crystal & space group & case & functional & remark & result & measured \\
\hline
TaHfMo$_4$ & P$\bar{3}$m1 & in the unit cell of TaNbMo$_4$ & rSCAN & - & density of states N(E) averaged over approximately E$_F$ ± 0.2 eV 0.706 states/eV per atom & - \\
MnCo2Sn & Fm-3m & +3% biaxial strain in the (001) plane & MN15-L & - & density of states N(E) averaged over approximately E$_F$ ± 0.2 eV 0.796 states/eV per atom; average electron speed at the Fermi level 3.461 10⁵ m/s; near-E$_F$ spin polarization -53.72 %; maximum local spin moment 3.839 Bohr magnetons & unstrained MnCo2Sn (L2_1, Fm-3m): ordered moment = 4 μB (for Mn) \\
NiAs-type NbS & P63/mmc & - & HSEsol & - & density of states N(E) averaged over approximately E$_F$ ± 0.2 eV 0.516 states/eV per atom; average electron speed at the Fermi level 6.743 10⁵ m/s & - \\
Ta$_2$TiIr & Fm$\bar{3}$m & - & rVV10 & - & density of states N(E) averaged over approximately E$_F$ ± 0.2 eV 0.726 states/eV per atom; average electron speed at the Fermi level 3.845 10⁵ m/s; Voigt–Reuss–Hill shear modulus 79.47 GPa; VRH Young's modulus 212.3 GPa; C$_{11}$ 323.2 GPa; C$_{12}$ 161.5 GPa & - \\
RuAu5 & Cmmm & - & r2SCAN+rVV10 & - & density of states N(E) averaged over approximately E$_F$ ± 0.2 eV 0.589 states/eV per atom; near-E$_F$ spin polarization -52.82 %; maximum local spin moment 1.950 Bohr magnetons & - \\
RhAu$_2$Zn$_3$ & P4/mmm & - & DFT (LDA) & - & density of states N(E) averaged over approximately E$_F$ ± 0.2 eV 0.264 states/eV per atom & - \\
Ni$_5$Sn & C2/m & - & DFT-PBEsol & - & density of states N(E) averaged over approximately E$_F$ ± 0.2 eV 1.242 states/eV per atom; Voigt–Reuss–Hill shear modulus 71.65 GPa; VRH Young's modulus 192.3 GPa; Hill-averaged Poisson ratio 0.342; longitudinal sound velocity v$_l$ (polycrystalline) 5.540 km s⁻¹; v$_t$ (polycrystal) 2.716 km s⁻¹ & - \\
NbAl & P4/nmm & - & DFT-PBEsol & - & density of states N(E) averaged over approximately E$_F$ ± 0.2 eV 0.764 states/eV per atom; average electron speed at the Fermi level 3.806 10⁵ m/s; directionally averaged bare plasma frequency 4.581 eV; intraband plasma frequency ω$_p$ (E ∥ ab) 4.892 eV; intraband plasma energy for polarisation parallel to the c axis 3.883 eV; bulk resistivity × MFP, directional mean 9.887 10⁻¹⁶ Ω m² & - \\
TaAg & P4/mmm & - & hybrid DFT (HSE06) & - & density of states N(E) averaged over approximately E$_F$ ± 0.2 eV 0.634 states/eV per atom; average electron speed at the Fermi level 6.925 10⁵ m/s & - \\
TiFeCoSi & F$\bar{4}$3m & biaxially strained by -0.75% in the (001) plane & DFT-PBEsol & - & density of states N(E) averaged over approximately E$_F$ ± 0.2 eV 0.502 states/eV per atom; average electron speed at the Fermi level 2.158 10⁵ m/s; near-E$_F$ spin polarization 93.07 %; maximum local spin moment 0.581 Bohr magnetons; ΔE vs. the undeformed cell 1.210 meV per atom; mean biaxial stress (tension positive) -2.219 GPa & - \\
CoPt$_2$Ni & P4/mmm & - & MS0 & doubtful: the cell isn't fully relaxed & density of states N(E) averaged over approximately E$_F$ ± 0.2 eV 0.908 states/eV per atom; average electron speed at the Fermi level 3.446 10⁵ m/s; near-E$_F$ spin polarization -63.02 %; maximum local spin moment 2.206 Bohr magnetons & - \\
CdZn$_4$O$_2$Te$_3$ & R3m & - & r2SCAN+D3(BJ) & - & density of states N(E) averaged over approximately E$_F$ ± 0.2 eV 0.099 states/eV per atom & - \\
RuCo$_5$ & Cmmm & - & PBEsol+SOC & - & density of states N(E) averaged over approximately E$_F$ ± 0.2 eV 1.564 states/eV per atom; maximum local spin moment 1.591 Bohr magnetons; maximum on-site orbital magnetic moment (absolute value) 0.080 Bohr magnetons & - \\
ThCr2Si2-type BaRu$_2$As$_2$ & - & - & optB86b-vdW & - & density of states N(E) averaged over approximately E$_F$ ± 0.2 eV 0.363 states/eV per atom & - \\
TiSn2Se6 & C2/m & -1.2% uniaxial strain along [010] & rVV10 & - & density of states N(E) averaged over approximately E$_F$ ± 0.2 eV 0.378 states/eV per atom; ΔE vs. the undeformed cell 0.927 meV per atom; σ (uniaxial, tension positive) -0.709 GPa & - \\
CaAu2Si2 & I4/mmm & on the lattice of CaAu2Ge2 & r2SCAN+rVV10 & - & density of states N(E) averaged over approximately E$_F$ ± 0.2 eV 0.277 states/eV per atom & - \\
ZrAgCd$_2$ & P4/mmm & - & TM & - & density of states N(E) averaged over approximately E$_F$ ± 0.2 eV 0.964 states/eV per atom; average electron speed at the Fermi level 3.732 10⁵ m/s & - \\
BaZn2Si & R-3m & - & DFT (LDA) & - & density of states N(E) averaged over approximately E$_F$ ± 0.2 eV 0.580 states/eV per atom; average electron speed at the Fermi level 5.109 10⁵ m/s & - \\
Sc$_3$AgAl$_2$ & P4/mmm & - & r2SCAN-L & doubtful & density of states N(E) averaged over approximately E$_F$ ± 0.2 eV 0.629 states/eV per atom & - \\
YCu$_3$Sb$_2$ & P$\bar{3}$m1 & - & DFT-PBEsol & - & density of states N(E) averaged over approximately E$_F$ ± 0.2 eV 0.125 states/eV per atom & - \\
β1-trinickel silicide & - & uniaxially strained by +2% along [110] & rev-vdW-DF2 & - & density of states N(E) averaged over approximately E$_F$ ± 0.2 eV 0.568 states/eV per atom; average electron speed at the Fermi level 1.486 10⁵ m/s; ΔE vs. the undeformed cell 3.473 meV per atom; σ (uniaxial, tension positive) 5.115 GPa & - \\
HfZrIn & P4/nmm & -3.6% biaxial strain in the (110) plane, other dimensions held & DFT (r2SCAN) & - & density of states N(E) averaged over approximately E$_F$ ± 0.2 eV 0.776 states/eV per atom; ΔE vs. the undeformed cell 52.56 meV per atom; mean biaxial stress (tension positive) -11.12 GPa & - \\
Ba2PtZn & Amm2 & on the lattice of Sr2PtZn & hybrid DFT (HSE06) & - & density of states N(E) averaged over approximately E$_F$ ± 0.2 eV 0.631 states/eV per atom; average electron speed at the Fermi level 4.121 10⁵ m/s & - \\
Ta$_4$GaSi & I422 & - & HISS & - & density of states N(E) averaged over approximately E$_F$ ± 0.2 eV 0.377 states/eV per atom & - \\
SrNi$_3$Si$_2$ & P6/mmm & - & DFT (r2SCAN) & - & density of states N(E) averaged over approximately E$_F$ ± 0.2 eV 0.637 states/eV per atom; directionally averaged bare plasma frequency 5.114 eV; intraband plasma frequency ω$_p$ (E ∥ ab) 4.085 eV; intraband plasma energy for polarisation parallel to the c axis 6.714 eV; bulk resistivity × MFP, directional mean 10.05 10⁻¹⁶ Ω m²; product of resistivity and electron mean free path in the ab plane 12.42 10⁻¹⁶ Ω m² & - \\
Ba$_3$GaO & Pm$\bar{3}$m & - & DFT (r2SCAN) & - & density of states N(E) averaged over approximately E$_F$ ± 0.2 eV 0.937 states/eV per atom; directionally averaged bare plasma frequency 3.249 eV; bulk resistivity × MFP, directional mean 16.20 10⁻¹⁶ Ω m² & - \\
HfPt & P4/nmm & - & r2SCAN+rVV10 & - & density of states N(E) averaged over approximately E$_F$ ± 0.2 eV 0.716 states/eV per atom; average electron speed at the Fermi level 4.168 10⁵ m/s & - \\
PdPtNiSi$_3$ & R3m & - & DFT (r2SCAN) & - & density of states N(E) averaged over approximately E$_F$ ± 0.2 eV 0.333 states/eV per atom & - \\
V2CuS4 & Imm2 & at 10 GPa & DFT (r2SCAN) & - & density of states N(E) averaged over approximately E$_F$ ± 0.2 eV 0.573 states/eV per atom & - \\
ZrAgZn & P-6m2 & - & DFT-PBEsol & - & density of states N(E) averaged over approximately E$_F$ ± 0.2 eV 0.524 states/eV per atom; average electron speed at the Fermi level 4.384 10⁵ m/s & - \\
Mg$_5$Zn & R32 & - & LDA (VWN) & - & density of states N(E) averaged over approximately E$_F$ ± 0.2 eV 0.331 states/eV per atom & - \\
Bi$_3$GaP$_4$ & Pm & - & r2SCAN+SOC & - & density of states N(E) averaged over approximately E$_F$ ± 0.2 eV 0.222 states/eV per atom & - \\